First-principles data

F-terminated m-HfO2(-111) (18.3 F nm⁻²), reaction Hf* + 4 F* + 3 iPrOH(g) → Hf vacancy + HfF(OiPr)3(g) + 3 HF(g) at a top Hf atom (originally bonded to 6 F; already out on the surface, 6.3 Å from its lattice site), on a reconstructed surface, cell area 1.31 nm² by RPBE//r²SCAN+rVV10 (remark: r2SCAN+rVV10 missed its lab check on which materials etch; the surface has many rebuilt forms, and lower ones may exist; the surface is metastable, as it has a lower form) → net reaction energy per atom removed 2.46 eV
F-terminated bixbyite Y2O3(111) (3.1 F nm⁻²), reaction Y* + 3 F* + HNMe2(g) → Y vacancy + YF2(NMe2)(g) + HF(g) at a top Y atom (originally bonded to 3 O and 3 F), 1.94 nm² slab cell by ωB97M-V//r²SCAN+rVV10 (remark: r2SCAN+rVV10 missed its lab check on which materials etch) → net reaction energy per atom removed 10.42 eV
HfF4 surface with (-111) orientation, reaction Hf* + 4 F* + 2 Zn(C2H5)2(g) → Hf vacancy + HfF2(C2H5)2(g) + 2 ZnF(C2H5)(g) at a top Hf atom (originally bonded to 6 F), 1.78 nm² slab cell by RPBE//r²SCAN+rVV10 (remark: r2SCAN+rVV10 missed its lab check on which materials etch) → net reaction energy per atom removed 3.42 eV
solid CaF2 [Fm-3m], etch reaction CaF2(s) + 2 HNMe2(g) → Ca(NMe2)2(g) + 2 HF(g) by r²SCAN+rVV10 → net reaction energy per atom removed 7.96 eV